Computed values

According to DFT (r2SCAN), Ta2Ru2PtCo3 in C2/m has an EPC constant λ of 0.314 and an electron mean free path (EMFP) at 300 K of 7.128 nm.
According to DFT (PBEsol), SrLaPd4As4 in Cmmm has a mean density of states in a window of roughly ±0.4 eV centred on E_F of 0.379 states/eV per atom, an enthalpy of mixing ΔH_mix from the I4/mmm end members SrPd2As2 and LaPd2As2 of 2.469 meV atom⁻¹, a G_H of 40.02 GPa, a VRH Young's modulus of 106.7 GPa, a maximum zone-centre phonon frequency ω_max of the modelled cell of 235.6 cm-1 and a Poisson's ratio (Hill) of 0.333.
At the DFT (PBEsol) level, VPtAl2 in P4/mmm shows a resistivity ρ at 300 K of 16.0 μΩ cm.
At the HISS level, In2Al2P3As in P3m1 (using the Ga2Al2P3As cell parameters) shows a computed direct gap E_g,dir of 2.544 eV.
At the DFT (PBEsol) level, B11 TiCu shows a mean density of states in a window of roughly ±0.2 eV centred on E_F of 0.603 states/eV per atom and an average electron speed at the Fermi level of 3.935 10⁵ m/s.
According to r2SCAN+rVV10, LaNi3Rh2 in Cmmm has a mean density of states in a window of roughly ±0.2 eV centred on E_F of 0.966 states/eV per atom.
At the OFR2 level, TaNbWMo in P4mm shows a V/N of 16.5 Å³/atom.
According to hybrid DFT (HSE06), Mg4Mn4SnSi2Ge in I4mm has an enthalpy of formation of -0.15 eV per atom.
According to DFT (r2SCAN), In2GaAl2Sb5 in Imm2 has a V/N of 31.5 Å³/atom.
At the PET-OMAD-S (machine-learned potential) level, GaAlNP in Pmc21 (remark: without LO-TO splitting) shows an ω_max(Γ) of 682 cm-1.
According to DFT (r2SCAN), Sr3PbSe4 in Pmmm (remark: without LO-TO splitting) has an ω_max(Γ) of 158 cm-1.
According to DFT (PBEsol), Y3CuZn2 in P4/mmm has a stiffness matrix element C33 of 102.3 GPa, a stiffness matrix element C44 of 39.60 GPa, a directionally averaged bare plasma frequency of 3.431 eV, a bare in-plane plasma frequency ω_p,ab of 3.572 eV, a Drude plasma energy ħω_p along the c axis of 3.129 eV and a bulk resistivity × MFP, directional mean of 14.09 10⁻¹⁶ Ω m².